formula  space group  case  functional  remark  result
trigonal Ir₂ZnSi₂ (iridium zinc silicide)  P3̄m1, no. 164  -  DFT-PBE  -  formation energy from the elements -0.43 eV per atom
rhombohedral Sb₂Te₃  R3̄m, no. 166  two-dimensional (2D) nanosheet, 2L  DFT (LDA)  -  electron affinity χ 4.50 eV
hexagonal WVS₄ (tungsten vanadium sulfide)  P6̄m2, no. 187  S-site Br (next to 3 V), dopant: Br, 25%  PBE+D3(BJ)  -  lattice parameter a 3.176 Å; lattice parameter c 12.26 Å; average of the 3 shortest interatomic distances from the doping site 2.507 Å; relative change in volume per atom 5.265 %
Cs2CdS2O6  R-3m  -  DFT-PBEsol  -  ε(0) 7.8
(010)-oriented monoclinic SnGe₄STe₄ surface  Cm, no. 8  slab thickness = 4.2 Å  DFT-PBE  -  ionization potential 4.78 eV
(100)-oriented tetragonal YTeF surface  P4/nmm, no. 129  slab thickness = 10.1 Å  PBE0@PBE  -  calculated band gap E_g 2.45 eV
(010)-oriented orthorhombic WTaGeSi₃ surface  Amm2, no. 38  slab thickness = 6.9 Å  DFT-PBE  doubtful: it includes the strain energy of another functional's geometry  surface formation energy 2.13 J m-2
trigonal TiMoN₂ (titanium molybdenum nitride)  P3̄m1, no. 164  -  MACE-MPA-0 (machine-learned potential)  -  atomic volume 9.9 Å3/atom
trigonal TaNbC (tantalum niobium carbide)  P3m1, no. 156  (112̄0) face, slab thickness = 4.7 Å  rev-vdW-DF2  -  D(E) averaged from about 0.2 eV below to about 0.2 eV above E_F 0.877 states/eV per atom
MoO2-type TcO₂  -  -  revPBE  -  D(E) averaged from about 0.4 eV below to about 0.4 eV above E_F 0.539 states/eV per atom
NiRu2Al3  P-3m1  -  MACE-MPA-0 (machine-learned potential)  -  atomic volume 13.1 Å3/atom
trigonal In₂AlGaN₄ (indium aluminum gallium nitride)  P3m1, no. 156  -  B3PW91  -  calculated band gap E_g 2.04 eV
(100)-oriented β-tin-type InSb surface  I4̄m2, no. 119  slab thickness = 14.5 Å  DFT-PBEsol  -  D(E) averaged from about 0.2 eV below to about 0.2 eV above E_F 0.470 states/eV per atom
Au3Zn  Cmce  In substituting for Au (site 3 of 3), 8.33% In  DFT-PBE  -  D(E) averaged from about 0.4 eV below to about 0.4 eV above E_F 0.289 states/eV per atom
CoPtSi₂ (cobalt platinum silicide)  -  slab model of the (010) surface, film thickness ~12 Å, plane indexed on the ordered lattice  DFT-PBEsol  -  lattice parameter a 3.361 Å; lattice parameter b 5.272 Å; mean NN distance 2.278 Å; height difference Δz between the highest and lowest atoms 10.51 Å
orthorhombic Fe₃NiB₂ (iron nickel boride)  Fmm2, no. 42  (110) face, slab thickness = 3.5 Å  DFT (LDA)  -  mean NN distance 1.953 Å; vertical distance between the film's topmost and bottommost nuclei 2.393 Å; minimum atomic pair distance r_min 1.819 Å